First-principles data

compound, symmetry, theory, result
Zr4Pd2N, Fd-3m, r²SCAN, unscreened plasma frequency 2.04 eV; Fermi-surface rms average of v_F 2.09 ×10⁵ m/s; bulk resistivity × electron mean free path 26.2 ×10⁻¹⁶ Ω m²
LaNiZnAl, R3m, r²SCAN, unscreened plasma frequency 3.91 eV; Fermi-surface rms average of v_F 3.74 ×10⁵ m/s; bulk resistivity × electron mean free path 14.6 ×10⁻¹⁶ Ω m²; minimum plasma frequency 3.02 eV; largest principal plasma frequency 4.28 eV; ρ_0λ along the best axis 13.4 ×10⁻¹⁶ Ω m²
RhAuZn2, P4/mmm, r²SCAN, unscreened plasma frequency 4.78 eV; Fermi-surface rms average of v_F 8.58 ×10⁵ m/s; bulk resistivity × electron mean free path 19.1 ×10⁻¹⁶ Ω m²; minimum plasma frequency 4.32 eV; largest principal plasma frequency 5.58 eV; ρ_0λ along the best axis 13.9 ×10⁻¹⁶ Ω m²
Dy2CuGe6, Amm2, r²SCAN, unscreened plasma frequency 3.93 eV; Fermi-surface rms average of v_F 7.34 ×10⁵ m/s; bulk resistivity × electron mean free path 25.4 ×10⁻¹⁶ Ω m²; minimum plasma frequency 2.92 eV; largest principal plasma frequency 4.45 eV; ρ_0λ along the best axis 21.5 ×10⁻¹⁶ Ω m²
EuAuSb, P63/mmc, r²SCAN+rVV10, unscreened plasma frequency 1.53 eV; Fermi-surface rms average of v_F 4.45 ×10⁵ m/s; bulk resistivity × electron mean free path 108 ×10⁻¹⁶ Ω m²; minimum plasma frequency 0.68 eV; largest principal plasma frequency 1.81 eV; ρ_0λ along the best axis 80.8 ×10⁻¹⁶ Ω m²
ordered Ag3In0.8Al0.2, P4/mmm, r²SCAN, unscreened plasma frequency 7.73 eV; Fermi-surface rms average of v_F 12.0 ×10⁵ m/s; bulk resistivity × electron mean free path 10.4 ×10⁻¹⁶ Ω m²; minimum plasma frequency 7.46 eV; largest principal plasma frequency 7.86 eV; ρ_0λ along the best axis 9.96 ×10⁻¹⁶ Ω m²
AgS, P63/mmc, r²SCAN, unscreened plasma frequency 3.11 eV; Fermi-surface rms average of v_F 5.18 ×10⁵ m/s; bulk resistivity × electron mean free path 26.7 ×10⁻¹⁶ Ω m²; minimum plasma frequency 1.04 eV; largest principal plasma frequency 3.74 eV; ρ_0λ along the best axis 18.6 ×10⁻¹⁶ Ω m²
Sr2NiSbO6, C2/m, r²SCAN+U, unscreened plasma frequency 0.23 eV; Fermi-surface rms average of v_F 1.31 ×10⁵ m/s; minimum plasma frequency 0.17 eV; largest principal plasma frequency 0.32 eV; ρ_0λ along the best axis 768 ×10⁻¹⁶ Ω m²; spin polarization of the current 100 %